Crystal; Space group; Method; Calculated band gap [eV]; expt.
rhombohedral Mg4CdS5; R-3m, No. 166; HSEsol; 2.89; -
β-FeP4; -; HSE06 hybrid DFT; 1.73; FeP4 (monoclinic, P21/c): band gap 0.32 eV (300 K, thermal gap, twice the resistivity activation energy, resistivity vs temperature)
hexagonal Li2AgP; P63/mmc, No. 194; r2SCAN meta-GGA; 0.00; -
cubic LiNi2Ga; Fm-3m, No. 225; DFT (PBE); 0.00; -